{"compound": "tetragonal MnRu₃Sn₈", "space_group": "P422", "method": "DFT (r2SCAN)", "mass per unit volume [g/cm^3]": 9.023, "average nearest-neighbor distance ⟨dNN⟩ [Å]": 2.763, "lattice constant a [Å]": 6.515, "c-axis lattice parameter [Å]": 5.670, "mean interatomic distance between manganese and its 10 nearest neighbouring atoms [Å]": 2.893, "mean interatomic distance between ruthenium and its 10 nearest neighbouring atoms [Å]": 2.806}
{"compound": "trigonal KBiF₆ (potassium hexafluorobismuthate)", "space_group": "P312", "method": "hybrid DFT (HSE06)", "remark": "without LO-TO splitting", "highest optical phonon frequency at Γ [cm^-1]": 579}
{"compound": "cubic Mg₆Al₂N", "space_group": "Fm-3m", "method": "hybrid DFT (HSE06)", "calculated energy band gap [eV]": 0.00}
{"compound": "rhombohedral AlSiTe", "space_group": "R-3m", "method": "r2SCAN+rVV10", "remark": "without LO-TO splitting", "highest optical phonon frequency at Γ [cm^-1]": 487}
{"compound": "triclinic Ag₄Zn₂Si₂Se₃S₅", "space_group": "P1", "system": "+1.5% axial strain in the [100] direction", "method": "DFT (r2SCAN)", "calculated energy band gap [eV]": 1.86}
{"compound": "monoclinic CdHg₃Zn₂Se₆", "space_group": "Cm", "method": "hybrid DFT (HSE06)", "conduction-band effective mass [m0]": 0.06}
{"compound": "tetragonal CaScRh₂", "space_group": "P4/mmm", "system": "fixed CaYRh₂ cell", "method": "hybrid DFT (HSE06)", "calculated energy band gap [eV]": 0.00}
{"compound": "cubic CuLi", "space_group": "Pm-3m", "method": "hybrid DFT (HSE06)", "volume [Å³ per atom]": 13.1}
{"compound": "rhombohedral FrBiBr₆", "space_group": "R-3", "system": "biaxially strained by +1.5% in the (11-20) plane", "method": "DFT (r2SCAN)", "calculated direct gap Eg,dir [eV]": 0.485}
{"compound": "MoSi2-type Ti2Pd", "space_group": "I4/mmm", "method": "hybrid DFT (HSE06)", "lowest optical phonon frequency at Γ (imaginary shown as negative) [cm^-1]": 149.4}
{"compound": "monoclinic Zn₂Al", "space_group": "C2/m", "method": "DFT (r2SCAN)", "DOS within ~0.2 eV of EF [states/eV per atom]": 0.293}
{"compound": "BiAs3S6", "space_group": "Pmc21", "method": "r2SCAN+D3(BJ)", "volume [Å³ per atom]": 22.9}
{"compound": "tetragonal yttrium niobate", "system": "+2.4% (001) biaxial strain, out-of-plane dimension fixed", "method": "r2SCAN-L", "E_strained − E_unstrained [meV/atom]": 14.27, "average of the two in-plane principal stresses (tension taken as positive) [GPa]": 7.905}
{"compound": "trigonal Ti₂Mo₂S₅Te₃", "space_group": "P3m1", "method": "r2SCAN+D3(BJ)", "lowest optical phonon frequency at Γ (imaginary shown as negative) [cm^-1]": 16.07}
{"compound": "ScSbCo2O6", "space_group": "R3", "method": "HISS", "remark": "not the ground state", "volume [Å³ per atom]": 10.9}
{"compound": "trigonal HfZrS₃Te", "space_group": "P3m1", "system": "+1.5% (0001) biaxial strain, out-of-plane dimension fixed", "method": "rVV10", "lowest optical phonon frequency at Γ (imaginary shown as negative) [cm^-1]": 23.19}
{"compound": "AgCdInSe3", "space_group": "Cm", "method": "DFT (r2SCAN)", "volume [Å³ per atom]": 28.4}
{"compound": "rhombohedral Ba₄N₂FBr", "space_group": "R-3m", "method": "DFT (r2SCAN)", "remark": "without LO-TO splitting", "highest optical phonon frequency at Γ [cm^-1]": 420}
{"compound": "orthorhombic LaTiC", "space_group": "Pmmn", "system": "fixed LaScC cell", "method": "hybrid DFT (HSE06)", "DOS within ~0.2 eV of EF [states/eV per atom]": 0.837}
{"compound": "tetragonal NaBaAgVSe₄", "space_group": "I-4", "method": "r2SCAN+rVV10", "volume [Å³ per atom]": 26.9}
{"compound": "trigonal Sc₃Rh₂", "space_group": "P-3m1", "method": "mBEEF", "DOS within ~0.2 eV of EF [states/eV per atom]": 0.736}
{"compound": "cubic ordered Hf₀.₅Ti₀.₅Ir₃", "space_group": "Fm-3m", "method": "MS-PBEl", "formation energy [eV atom⁻¹]": -0.77}
{"compound": "NaGdSe2", "space_group": "R-3m", "system": "-1.6% biaxial strain in the (0001) plane", "method": "hybrid DFT (HSE06)", "lowest optical phonon frequency at Γ (imaginary shown as negative) [cm^-1]": 108.2}
{"compound": "wolframite-type scandium tantalate", "method": "PET-OMat-S+D3(BJ) (machine-learned potential)", "volume [Å³ per atom]": 11.7}